DFT results

1. Nb2Mn3Au (No. 194): GGA-PBEsol cell volume per atom 13.8 A^3/atom
2. MgCrF5 (No. 15): HSE formation energy from the elements -3.29 eV atom⁻¹
3. NaYSSe (No. 160), [0001], [1-100] shear strain component = +1.5%: GGA-PBEsol median of the optical transition energies 5.557 eV, total energy per atom referenced to zero strain 0.423 meV atom⁻¹, stress in shear 0.387 GPa
4. MgLi2SnS4 (No. 121): PBEsol0 calculated direct band gap 3.960 eV